DFT results

When the reaction [C6H4N3]* + Ru(tmm)(CO)3 → [C6H4N3]Ru(tmm)(CO)2* + CO (Ru(tmm)(CO)3 = tricarbonyl(trimethylenemethane)ruthenium) at a full inhibitor layer of benzotriazole (bound by benzotriazole + OH* → C6H4N3* + H2O; 2.1 per nm²), less one molecule per cell, on non-crystalline SiO<sub>2</sub> with 4.1 surface OH groups per square nanometer (1.45 nm² cell) is calculated with r2SCAN+rVV10 (remark: not checked against measurements; one patch of a glass that a learned potential made; the reference layer relaxed to a lower form; the slab has a lower form), the ΔE, separated reactants → adsorbed products is 0.75 eV and the reaction energy to the fully separated products, referenced to the separated reactants is 0.93 eV.

We ran RPBE//rev-vdW-DF2 on the step MoO<sub>2</sub>Br<sub>2</sub>* + Si* → MoO<sub>2</sub>Br* + SiBr* on the Si-terminated (112) facet of the tetragonal phase of MoSi<sub>2</sub> (remark: this method puts whole depositions too far uphill; the surface itself rearranges) and found that its reaction energy at infinite separation of the adsorbed species is -0.76 eV.

We ran optB88-vdW//rev-vdW-DF2 on splitting of chemisorbed AlH<sub>3</sub>F into adsorbed AlH<sub>3</sub> and a fluorine adatom on Al-terminated RuAl(100) (remark: this method puts whole depositions too far uphill) and found that its reaction energy at infinite separation of the adsorbed species is 0.50 eV.

When the bond-breaking step that turns adsorbed AlCl3F into adsorbed AlCl2F plus chlorine adatom on Al/Rh-terminated RhAl(110) is calculated with rev-vdW-DF2 (remark: this method puts whole depositions too far uphill), the reaction energy at infinite separation of the adsorbed species is -0.30 eV.

When the reaction of adsorbed AlCl with adsorbed H to form adsorbed Al and adsorbed HCl on Ir(111) is calculated with r2SCAN+rVV10//rev-vdW-DF2 (remark: this method puts whole depositions too far uphill), the reaction energy at infinite separation of the adsorbed species is 2.35 eV.

We ran RPBE//rev-vdW-DF2 on the CH<sub>3</sub>OH + O → CH<sub>3</sub>O + OH reaction with all species adsorbed on Mo(110) (remark: not checked against measurements) and found that its reaction energy at infinite separation of the adsorbed species is -0.18 eV.

When the reaction Al(N(CH3)2)3* + TiCl4* → Al(N(CH3)2)3Cl* + TiCl3* on Al-terminated γ-TiAl(110) is calculated with optB88-vdW//rev-vdW-DF2 (remark: this method puts whole depositions too far uphill), the reaction energy at infinite separation of the adsorbed species is 0.28 eV.

When the reaction Hacac → C5H7O2* + H* (by C-H scission; Hacac = acetylacetone (enol)) on bare Ru(0001) (1.01 nm² cell) is calculated with optB88-vdW//r2SCAN+rVV10 (remark: not checked against measurements), the E(adsorbed products) − E(separated reactants), with the surface annealed is -2.28 eV.

When the reaction Ti(N(CH3)2)2* + H* → Ti(N(CH3)2)* + HN(CH3)2* on Si-terminated C54-TiSi2(111) is calculated with optB88-vdW//rev-vdW-DF2 (remark: this method puts whole depositions too far uphill), the reaction energy at infinite separation of the adsorbed species is 0.21 eV.

When the reaction [C4H9S]* + HfCl4 → Cl* + [C4H9S]HfCl3 at a full inhibitor layer of butanethiol (bound by BuSH + OH* → C4H9S* + H2O; 4.1 per nm²) on amorphous MoO3 with 4.1 OH per nm² (a model of molybdenum's native oxide) (1.46 nm² cell) is calculated with r2SCAN+rVV10 (remark: not checked against measurements; one patch of a glass that a learned potential made; the separated products may be too high), the reaction energy to the fully separated products, referenced to the separated reactants is 0.95 eV.

We ran optB88-vdW//rev-vdW-DF2 on Nb(CH<sub>3</sub>)<sub>3</sub>Cl<sub>2</sub>* → Nb(CH<sub>3</sub>)<sub>2</sub>Cl<sub>2</sub>* + CH<sub>3</sub>* on Si-terminated NbSi<sub>2</sub>(10-12) (remark: this method puts whole depositions too far uphill; the surface itself rearranges) and found that its reaction energy at infinite separation of the adsorbed species is -1.53 eV.

When the reaction O-H* + Ru(C6H6)(chd) → O-Ru(C6H6)(chd·H)* (Ru(C6H6)(chd) = (benzene)(1,3-cyclohexadiene)ruthenium) on Cu2O(100) with 5.6 bridging OH per nm² (a model of copper's native oxide) (1.43 nm² cell) is calculated with rev-vdW-DF2//r2SCAN+rVV10 (remark: not checked against measurements), the ΔE, separated reactants → adsorbed products is 0.01 eV.

When the reaction Ti(N(CH3)2)2(NH3)Cl* → Ti(N(CH3)2)2(HCl)(NH2)* on N/Ti-terminated TiN(100) is calculated with rev-vdW-DF2 (remark: this method puts whole depositions too far uphill), the reaction energy at infinite separation of the adsorbed species is 1.62 eV.

We ran RPBE//rev-vdW-DF2 on Mo(NH)(CO)<sub>2</sub>* → MoN(CO)<sub>2</sub>* + H* on the Mo/N-terminated β-Mo<sub>2</sub>N(001) surface (remark: this method puts whole depositions too far uphill) and found that its reaction energy at infinite separation of the adsorbed species is 0.09 eV.

When the decomposition of chemisorbed or physisorbed AlH<sub>3</sub>Cl to surface-bound AlH<sub>2</sub>Cl and H on Al/Sc-terminated Al<sub>3</sub>Sc(111) is calculated with optB88-vdW//rev-vdW-DF2 (remark: this method puts whole depositions too far uphill), the reaction energy at infinite separation of the adsorbed species is -0.41 eV.

When the reaction OH* + nPrCOOH → C4H7O2* + H2O (nPrCOOH = butanoic acid) on amorphous HfO2 with 6.7 OH per nm² (1.19 nm² cell) is calculated with ωB97M-V//r2SCAN+rVV10 (remark: not checked against measurements; one patch of a glass that a learned potential made; other bonds change too), the ΔE, separated reactants → adsorbed products is -1.64 eV, the reaction energy to the fully separated products, referenced to the separated reactants is -0.57 eV and the ΔE<sub>des</sub> (gaseous product) is 1.07 eV.

When the reaction CH<sub>2</sub>C(CH<sub>2</sub>)NC(CH<sub>2</sub>)N* → CH<sub>2</sub>C(CH<sub>2</sub>)N* + CH<sub>2</sub>CN* on Ni-terminated δ-Ni<sub>2</sub>Si(100) (axes b < a < c) is calculated with r2SCAN+rVV10//rev-vdW-DF2 (remark: not checked against measurements), the reaction energy at infinite separation of the adsorbed species is -0.62 eV.

When the reaction Cl* + H* → HCl(g) (recombinative desorption) at the two atoms of one dimer (Si-Cl and Si-H) on Si(001)-(2×1):Cl surface, apart from the reacting sites (2.36 nm² cell) is calculated with RPBE//r2SCAN+rVV10 (remark: not checked against measurements), the reaction energy ΔE<sub>r</sub> to the isolated products is 2.37 eV, the ΔE<sub>r</sub> to the adsorbed product state, prior to desorption is 2.27 eV and the desorption energy of the volatile product is 0.11 eV.

When the reaction O-H* + O-MoCl4* → (O)2MoCl3* + HCl (later ligand exchange; following O-H* + MoCl5 → O-MoCl4* + HCl; the grafted Mo is bonded to one O of the surface) on hydroxyl-terminated α-Al<sub>2</sub>O<sub>3</sub>(0001), 15.3 bridging OH per nm² (1.37 nm² cell) is calculated with HSE06-D3(BJ)//r2SCAN+rVV10 (remark: not checked against measurements; other bonds change too), the reaction energy ΔE<sub>r</sub> to the isolated products is 0.72 eV, the ΔE<sub>r</sub> to the adsorbed product state, prior to desorption is -0.08 eV and the desorption energy of the volatile product is 0.80 eV.

When the reaction Al(CH3CH(CH2)CH3)Br2* → AlBr2* + CH3CH(CH2)CH3* on Al-terminated Al3Ta(110) is calculated with RPBE//rev-vdW-DF2 (remark: this method puts whole depositions too far uphill), the reaction energy at infinite separation of the adsorbed species is 0.32 eV.

We ran r2SCAN+rVV10//rev-vdW-DF2 on the elementary step CH<sub>2</sub>CH* + * → CH<sub>2</sub>* + CH* on W(110) (remark: not checked against measurements) and found that its reaction energy at infinite separation of the adsorbed species is -0.79 eV.

When the reaction GeH3* → GeH* + H2(g) (elimination from an adsorbed fragment; the group's H leaves with one of its own H atoms) at two bonded surface atoms (Ge-GeH3 and Ge-H) on otherwise H-saturated Si(110) (1.25 nm² cell) is calculated with r2SCAN+rVV10 (remark: not checked against measurements; the surface rearranged as it relaxed), the reaction energy ΔE<sub>r</sub> to the isolated products is 1.56 eV, the ΔE<sub>r</sub> to the adsorbed product state, prior to desorption is 1.46 eV and the desorption energy of the volatile product is 0.11 eV.

We ran optB88-vdW//rev-vdW-DF2 on the reaction SiHF3* → SiF3* + H* on Si-terminated Mo5Si3(110) (remark: not checked against measurements) and found that its reaction energy at infinite separation of the adsorbed species is -1.01 eV.

When the etch step (*N)3SiF + HF(g) + H2O(g) → (*N)2SiF2 + *NH + H2O(g) (HF breaking the Si-N back bond, with H2O as the proton's relay) on amorphous Si<sub>3</sub>N<sub>4</sub> slab bearing 4.3 NH<sub>2</sub> and 4.3 NH per square nanometer of surface (at the Si that starts bonded to F at 1.61, N at 1.74, N at 1.74 and N at 1.75 Å, whose 1.74 Å bond breaks, 1.16 nm² cell) is calculated with r2SCAN+rVV10 (remark: not checked against measurements; its edge-sharing tetrahedra may be unusually reactive; one patch of a glass that a learned potential made; one site of one small amorphous model; the surface is metastable, as it has a lower form), the E<sub>rxn</sub> (non-interacting products minus non-interacting reactants) is -1.23 eV, the energy of the adsorbed products relative to the separated reactants is -1.90 eV and the E<sub>des</sub> of the gaseous product is 0.67 eV.

When the reaction CO* → C* + O* on N-terminated ε-TaN(10-11) is calculated with optB88-vdW//rev-vdW-DF2 (remark: not checked against measurements), the reaction energy at infinite separation of the adsorbed species is -1.43 eV.

We ran optB88-vdW//rev-vdW-DF2 on the decomposition of chemisorbed or physisorbed CH<sub>2</sub>NH to surface-bound CH<sub>2</sub>N and H on Al/Ir-terminated IrAl(110) (remark: not checked against measurements) and found that its reaction energy at infinite separation of the adsorbed species is -0.29 eV.

We ran RPBE//rev-vdW-DF2 on the reaction Ti(N(CH3)2)2* + H* → Ti(N(CH3)2)* + HN(CH3)2* on Si-terminated TiSi(210) (axes b < c < a) (remark: this method puts whole depositions too far uphill) and found that its reaction energy at infinite separation of the adsorbed species is 0.37 eV.

When the decomposition of chemisorbed or physisorbed AlH(CH<sub>3</sub>)<sub>2</sub>Cl to surface-bound Al(CH<sub>3</sub>)<sub>2</sub>Cl and H on Al/Ni-terminated NiAl(110) is calculated with rev-vdW-DF2 (remark: this method puts whole depositions too far uphill), the reaction energy at infinite separation of the adsorbed species is -0.70 eV.

When the reaction Zr-O + H2O → Zr-OH + H-O of one molecule with one Zr-O bond in amorphous phase of Zr<sub>2</sub>Al<sub>2</sub>O<sub>7</sub> (mean over 3 typical bonds) is calculated with r2SCAN+rVV10 (remark: this method missed its lab check on reaction energies; a learned potential made the glass; the search is unsure in glasses with a metal; many such bonds gave no path; at some sites the attacked bond doesn't fully break), the ΔE<sub>rxn</sub> (vs. free molecule + empty glass, negative = favourable) is 1.44 eV.

When the reaction Si-H + H2 → Si-H + H2 of one molecule with one Si-H bond in a-Si:H (10% H, H<sub>12</sub>Si<sub>108</sub> cell) (at one 1.5 Å bond picked as typical, with the attacked Si bonded to H at 1.50, Si at 2.38, Si at 2.39 and Si at 2.41 Å, and the leaving H to 1 Si) is calculated with r2SCAN+rVV10 (remark: this method missed its lab check on reaction energies; a learned potential made the glass; some cells of the glass have a lower form; an exchange, so it measures only a rearrangement of the glass), the energy change on reaction (starting from the free gas and the empty glass, by-product lost to the gas phase, negative if energetically favoured) is 0.00 eV.

When the decomposition of chemisorbed or physisorbed SiCl<sub>2</sub>I<sub>2</sub> to surface-bound SiClI<sub>2</sub> and Cl on Ni/Si-terminated NiSi(111) is calculated with optB88-vdW//rev-vdW-DF2 (remark: not checked against measurements), the reaction energy at infinite separation of the adsorbed species is -1.66 eV.

When the reaction Si(CH3)2(N(C(CH3)(NCH3))(CH3))* → Me-amd* + Si(CH3)2* on Ni(111) (Me-amd: N,N'-dimethylacetamidinate) is calculated with rev-vdW-DF2 (remark: not checked against measurements), the reaction energy at infinite separation of the adsorbed species is 0.04 eV.